DFT results

Formula; Space group; Case; measured; Theory; Remark; Result
(001) Ge2Si3 surface; C2/m, #12; slab thickness 10.6 Å, H-passivated; -; MACE-MPA-0 (machine-learned potential); -; surface energy referenced to the bulk and molecular H2 0.293 J/m2
SrCaPCl; P4/mmm, #123; -; -; rSCAN; -; calculated bandgap energy 0.41 eV
(110) HfTiGe2Si2 surface; F222, #22; 8.6 Å slab; -; r2SCAN+rVV10; -; work function 4.19 eV
TiSi2; Immm; (010) surface, 15.4 Å film; -; RPBE; -; density of states at the Fermi level 0.573 states/eV per atom
WMoO6; P4cc, #103; V_O^{×} center (next to 1 W), 32-atom supercell, elemental reference states; -; GGA-PBEsol; doubtful: the cell's symmetry or starting geometry may have kept it from a lower structure; formation energy 2.80 eV
HfTi6N7; I4/mmm, #139; S_N center (site 3 of 4), dopant: S, 14.3%; -; r2SCAN+rVV10; -; DOS near E_F (about ±0.4 eV) 0.368 states/eV per atom
GaAlAs2; P-4m2; Si substituting for Al, under +2% of biaxial strain in the (001) plane, 1 in 8; -; r2SCAN meta-GGA; doubtful: it includes the strain energy of another functional's geometry; substitutional energy 2.25 eV
PbFCl-type BaFI; -; S_I center, site fraction 1/8; -; revPBE; -; "total magnetization of the cell 1 μB; largest local magnetic moment (spin contribution) 0.833 μB"
CsCd4As3; R-3m; neutral Cd vacancy (4-fold site), 32-atom cell, from the pure elements; -; SevenNet-0 (machine-learned potential); -; formation energy 0.55 eV
wurtzite InN; P63mc; (10-10) surface, 12.4 Å film; -; RPBE; -; ionization potential (IP) 4.98 eV
Na2CO3; C2/m; -; formation enthalpy -1131 kJ/mol (298 K); r2SCAN meta-GGA; doubtful: it includes the strain energy of another functional's geometry; formation energy from the elements -1.90 eV per atom
Al3Ga2P3As2; Cm, #8; Al_Ga^{×} center (next to 3 As and 1 P), supercell of 30 atoms; -; HSE06@PBE; doubtful; calculated largest energy gap near the Fermi level 1.961 eV
(010) FeB-type LaSi surface; -; 8.0 Å slab; -; r2SCAN meta-GGA; -; DOS near E_F (about ±0.2 eV) 0.644 states/eV per atom
2H-ZnSe; -; V_Zn^{×} center, supercell of 36 atoms; undoped ZnSe (wurtzite, P63mc): band gap 2.8 eV; vdW-DF; -; "calculated largest energy gap near the Fermi level 1.784 eV; calculated electronic gap between occupied and empty levels 0.000 eV"
scheelite-type SrMoO4; I41/a; (001) surface, 12.2 Å film; -; r2SCAN meta-GGA; -; surface energy σ 0.52 J/m2
MgGeCSe; Pmm2; -; -; r2SCAN meta-GGA; -; "lattice constant a 3.397 Å; b 3.740 Å; c-axis lattice parameter 5.687 Å; density ρ 4.319 g cm⁻³; average nearest-neighbor distance ⟨d_NN⟩ 2.146 Å; mean nearest-neighbour (NN) distance of selenium for a coordination number of 4 2.541 Å"